{"formula": "Zn2Cd3S3Se2", "sg": "R3m", "xc": "r²SCAN", "effective mass of electrons [m_0]": 0.14}